Calculated properties

N diffusion along the coincidence interface of Ru(0001) with N-terminated TiN(111), matched at 16:13 surface cells, rotated by 13.9°, TiN strained by 0.3% and 0.3%
functional: DFT (r2SCAN)
remark: this method missed its lab check; an idealized interface; some host atoms leave their sites in the lowest form
energy barrier for interstitial nitrogen migration parallel to [2-1-10]: 1.63 eV
energy barrier for interstitial nitrogen migration parallel to [01-10]: 1.63 eV

MFM capacitor at 0 V (ferroelectric: tetragonal P4mm PbTiO3 (001), both electrodes: Au (001)), 17 cation planes thick, ending in PbO, fcc Au strained to fit the film, abrupt single-domain model
functional: r2SCAN+rVV10
remark: not checked against measurements
mean out-of-plane polar cation–anion off-centring in the bulk material: 0.41 Å

near-interface C dangling bond backed by three Si, SiO2 on the polar faces of 4H-SiC, model 3, 0.7 Å into the 4H-SiC from interface 2, the C face, (000-1), of 4H-SiC against SiO2, total charge +1, reaction: C-H → bare C + H in a nearby bond
functional: hybrid DFT (HSE06)
remark: one path at one site in one model; the bonds that change differ from those named; this method missed its lab check
energy of the initial state relative to the neutral passivated site alone and a hole at the valence edge of 4H-SiC: 0.06 eV
energy of the transition state relative to the neutral passivated site alone and a hole at the valence edge of 4H-SiC: 3.23 eV

low quartz (silicon(IV) oxide), S atom occupying an O lattice site neighboring a F atom occupying an O lattice site, charge 0, spin 1/2, about C1 symmetry, nucleus: O with 2 Si at 1.62 Å, 3.3 Å from the atom with the most spin
functional: hybrid DFT (HSE06)
remark: this charge is never the stable one
smallest-magnitude principal value of the ¹⁷O hyperfine tensor: -5.93 MHz
¹⁷O A-tensor eigenvalue of intermediate magnitude: -5.96 MHz
largest-magnitude principal value of the ¹⁷O hyperfine tensor: -9.42 MHz
core-polarization contribution to the ¹⁷O isotropic hyperfine coupling constant: 0.59 MHz

F- and NH-containing amorphous Si3N4 after atomic rearrangement, one impact of a neutral 5 eV O atom, incident along the normal, on a line that passes 1.77 Å from H 0.7 Å above the top and 1.30 Å from N at the top, slab at 0 K, depths below the host's highest atom, negative above it
functional: r2SCAN molecular dynamics
remark: the total energy wasn't well conserved; one trajectory, not a mean; a learned potential made the glass
instantaneous slab kinetic energy (t = 1.2 fs): 0.00 eV
instantaneous slab kinetic energy (t = 9.2 fs): 0.00 eV
instantaneous slab kinetic energy (t = 17.2 fs): 0.01 eV
instantaneous slab kinetic energy (t = 25.3 fs): 0.14 eV
instantaneous slab kinetic energy (t = 33.5 fs): 0.57 eV
instantaneous slab kinetic energy (t = 41.9 fs): 2.32 eV

amorphous oxide of Ga and Zn in the atomic ratio 5:1, O atom (bonded to 2 Ga and 1 Zn at 1.84 to 1.99 Å), defect-free, quenched sample 4
functional: DFT (r2SCAN)
remark: such values missed their lab check; a learned potential made the glass
¹⁷O quadrupolar coupling constant C_Q: 6.14 MHz
asymmetry parameter η of the electric field gradient tensor: 0.37

clean GaN(10-10) slab, surface Ga atom (bonded to 4 N, and to Al of the adsorbate; 1.1 Å below the adsorbate-free surface's top heavy atom) beside reacted AlMe3 (split into CH3Al (on Ga and N) and 2 × CH3 (on Ga)), coverage 1.01 per nm²
functional: r2SCAN ΔSCF on r2SCAN+rVV10 geometries
remark: its lab check passed, but had no case like this; its calibration, in a metal, may not carry over; other products may be lower
BE(Ga 2p3/2) relative to E_vac of the surface prior to adsorption (single-line experimental calibration): 1121.78 eV

bare monoclinic HfO2(-111), surface Hf atom (bonded to 6 O and H; 1.4 Å below the adsorbate-free surface's top heavy atom) beside intact adsorbed SiH2(NHtBu)2, coverage 0.76 per nm²
functional: PBEsol ΔSCF on r2SCAN+rVV10 geometries
remark: its lab check passed, but had no case like this; its calibration, in a metal, may not carry over; at best metastable, as a reacted form is lower; less sure for a transition metal in a compound
BE(Hf 4f7/2) relative to E_vac of the surface prior to adsorption (single-line experimental calibration): 21.27 eV

freestanding 2H-MoS2 (monolayer, 2% biaxial tensile strain) with one adsorbed Ni atom
functional: r2SCAN+rVV10 + SOC
remark: such values missed their lab check
(+/0) level relative to the valence band maximum: -0.13 eV
(+/0) level's depth below the conduction band minimum: 1.42 eV
absolute (+1/0) transition level (vacuum level = 0): -6.15 eV

NiAl [Pm-3m], randomly placed Rh atoms on Ni sites, 11.8 per 100 lattice sites, or 24% of the Ni sites, atoms at rest, averaged over directions
functional: PBEsol + Kubo-Greenwood
residual resistivity ρ_0: 21.7 μΩ cm
residual resistivity per unit defect concentration: 1.8 μΩ cm per % of sites

the aqueous cleavage of the Si-O bond of Si(OSiH3)3-OH (a cluster model of SiO2) by H3PO4 with H3O⁺, 3 further explicit waters, etchant at 1 mol/L, its parts already together, associative path
functional: LC-ωPBE-D3(BJ)/SMD//B3LYP-D4
remark: this method missed its lab check; in ωB97M-V/SMD it lies below a neighboring minimum, so is no barrier from that side
ΔG of TS2 vs. separated reactants (Si–O cleavage, 25 °C): 55.5 kJ/mol

thermal ALD of TiSi on Si-terminated TiSi(210) (axes b < c < a) from TiCpCl3, then SiH3Cl, doses: 10 Pa for 2 s then 100 Pa for 10 s, with 5 s purges
functional: a mean-field microkinetic model on rev-vdW-DF2 (worse than guessing on published processes)
remark: this model missed its lab check; the model has no sink for the precursor's carbon, so any that stays limits growth; some by-products' volatility is assumed; no growth of TiSi, with solid SiC favoured; that may be false, as this functional puts deposition too far uphill
net growth per cycle (GPC) of Si at 400 °C: 0.018 atoms/nm²
net growth per cycle (GPC) of Ti at 400 °C: 0.0091 atoms/nm²

Co [P63/mmc], (6-1-50) surface, unreconstructed, terrace ending in a close pair of planes, vicinal to (10-10), second lowest-energy edge termination in PBEsol, whose least coordinated atom is Co with 5 neighbours
functional: LDA on rescaled PBEsol geometries
remark: not checked against measurements
γ_surf: 3.27 J m-2
expt.: Co (phase not stated): mean surface energy = 1.95 J/m² (at melting point)

monoclinic zirconium(IV) oxide, Hf atom occupying a Zr lattice site neighboring a Ge atom occupying a Zr lattice site, charge 0, atom: Ge with 6 O at 1.86 to 2.19 Å, part of the defect
functional: HSE06 ΔSCF on r2SCAN geometries
remark: such values missed their lab check
Ge 2p BE shift referenced to the germanium-on-zirconium defect with charge 0: 0.01 eV

α-Al2O3 [R-3c], Cd on Al's site, charge 0, spin 1/2, about C1 symmetry, nucleus: O with 3 Al at 1.83 to 1.95 Å and 1 Cd at 2.23 Å, 2.67 Å from the atom with the most spin
functional: r2SCAN on HSE06 geometries
¹⁷O quadrupolar coupling constant C_Q: 2.18 MHz
spin density integrated over the atom's Voronoi cell: 0.065 electrons

amorphous In-Ga-Zn oxide (In:Ga:Zn = 1:3:6), Ga atom (with a share of the trapped electrons; neighbours O at 1.86, 1.87 and 1.94 Å; nearest metal Ga at 2.47 Å; 3.95 Å from the defect) at interstitial H (charge -1; as a hydroxyl; nearest metals Zn at 2.4 Å, In at 2.6 Å, Ga at 2.6 Å, Ga at 2.6 Å and Zn at 2.7 Å)
functional: HSE06 ΔSCF on r2SCAN geometries
remark: not checked against measurements; a learned potential made the glass; metals trap two of the electrons, and in HSE06 such forms are almost never as stable as charge +1; without the cell's charged background, about 0.2 eV higher per unit of positive charge
E_B(Ga 2p) − ⟨E_B(Ga 2p, defect-free film)⟩: -0.98 eV

the reaction Ti(CH3)2* → Ti(CH3)* + CH3* on Si/Ti-terminated Ti5Si3(0001)
functional: harmonic transition-state theory on rev-vdW-DF2
remark: this method missed its lab check on barriers; the program warned about an electronic state
log₁₀ of the forward rate constant k_f (s⁻¹) at 200 °C: 6.0
log₁₀ of the forward rate constant k_f (s⁻¹) at 300 °C: 7.1
log₁₀ of the forward rate constant k_f (s⁻¹) at 400 °C: 7.9
log10 of the backward rate constant in site⁻¹ s⁻¹ at 300 °C and unit coverages: 2.8

first intermediate in the aqueous cleavage of the Si-N bond of SiF2-NH in the ring SiF2NH(SiH2NH)3 (a cluster model of silicon nitride) by F⁻, 3 further explicit waters, etchant at 1 mol/L, associative path; at this point: adduct
functional: B3LYP-D4/C-PCM
silicon–nitrogen separation along the bond to the leaving group: 1.744 Å
new-bond length d(Si–O): 1.682 Å
angle of the new bond relative to the bond to the leaving group: 120 degrees

Si(100)-(2×1) with every dimer capped by one OH and one H, the OH groups aligned on one side of the row, C atom (in a molecule with no bond to the surface; bonded to 3 H and C) of intact adsorbed EtCOOH, coverage 0.85 per nm²
functional: PBEsol ΔSCF on r2SCAN+rVV10 geometries
remark: not checked against measurements; the surface is metastable, as it has a lower form; at best metastable, as a reacted form is lower
core-level C 1s binding-energy shift relative to C bonded to 3 H and C in gaseous EtCOOH: -1.07 eV

In_Hf near the a-HfO2/a-InGaZnO4 interface, 5.7 Å into the amorphous HfO2 from interface 1, at a site bonded to 7 O
functional: hybrid DFT (HSE06)
remark: one site in one model; a metastable level; this method missed its lab check
thermodynamic charge-state transition energy (0/-1) measured from the valence band top of amorphous InGaZnO4: 1.13 eV
E_c − E(0/-1), amorphous InGaZnO4: 1.50 eV
thermodynamic charge-state transition energy (0/-1) measured from the valence band top of amorphous HfO2: 0.71 eV
E_c − E(0/-1), amorphous HfO2: 4.84 eV

amorphous In-Ga-Zn oxide (In:Ga:Zn = 5:1:3), In atom (bonded to 5 O; 3.24 Å from the defect) at interstitial H (charge -1; as H on metal; nearest metals Zn at 1.7 Å, In at 1.9 Å, Zn at 2.5 Å, Ga at 2.9 Å and In at 3.2 Å)
functional: DFT (r2SCAN)
remark: such values missed their lab check, which had only other elements; a learned potential made the glass; usually not the lowest form at this charge
quadrupole coupling constant C_Q of ¹¹⁵In: -190 MHz
asymmetry parameter η of the electric field gradient tensor: 0.51

amorphous In-Ga-Zn oxide (In:Ga:Zn = 1:2:1), O atom (bonded to 1 In, 1 Ga and 1 Zn; 3.80 Å from the defect) at an O vacancy (charge +2; the missing O was bonded to 1 In and 2 Ga; nearest metals Ga at 2.0 Å, In at 2.4 Å, Ga at 3.0 Å, Ga at 3.1 Å and Ga at 3.2 Å)
functional: DFT (r2SCAN)
remark: not checked against measurements; a learned potential made the glass; without the cell's charged background, about 0.2 eV higher per unit of positive charge; with the core hole its sign may differ
initial-state O 1s core-level shift (CLS) from the mean O binding energy in the defect-free film: -0.46 eV
initial-state O 1s core-level shift (CLS) from the same atom's binding energy in the pristine structure: 0.07 eV

amorphous In-Ga-Zn oxide (In:Ga:Zn = 5:1:6), O atom (bonded to 1 Ga and 2 Zn; 3.32 Å from the defect) at interstitial H (charge +1; as a hydroxyl; nearest metals Zn at 2.4 Å, Ga at 2.5 Å, In at 2.7 Å, In at 2.7 Å and In at 3.0 Å)
functional: HSE06 on r2SCAN geometries
remark: such values missed their lab check; a learned potential made the glass; includes a lasting rearrangement of the glass
¹⁷O quadrupolar coupling constant C_Q: 4.83 MHz

polar orthorhombic (Pca21) Hf0.5Zr0.5O2 with Gd on 12.5% of the cation sites and F on 6.25% of the anion sites, stress-free, one quasi-random Hf14Zr14Gd4O60F4 cell
functional: r2SCAN+rVV10
ρ: 8.176 g/cc
effective polar phonon frequency: 298 cm⁻¹